compound; case; method; remark; result
an S vacancy with added O near the interface of amorphous HfO2 on monolayer MoS2; 1.5 Å into the monolayer MoS2 from interface 1; HSE06+D3(BJ); "one site in one model; not checked against measurements"; "passivation reaction energy (negative if exothermic) exchanging atoms with O₂ molecules at a Fermi level at mid-gap of monolayer MoS₂ -4.14 eV; passivation reaction energy (negative if exothermic) from H2O, releasing H2 (Fermi level at mid-gap of monolayer MoS2) -1.53 eV"
nitrogen vacancy with an added oxygen atom near the interface of Si₃N₄ deposited on the polar faces of Al₀.₂₅Ga₀.₇₅N; Al₀.₂₅Ga₀.₇₅N(0001̄)/a-Si₃N₄, N face, interface 2, distance 1.4 Å into a-Si₃N₄; HISS; "one site in one model; not checked against measurements"; "ΔE_rxn for passivation at EF = (EC + EV)/2 of Al₀.₂₅Ga₀.₇₅N (molecular O₂ reservoir, negative = exothermic) -5.26 eV; passivation reaction energy (negative if exothermic) from H2O, releasing H2 (Fermi level at mid-gap of Al0.25Ga0.75N) -2.50 eV"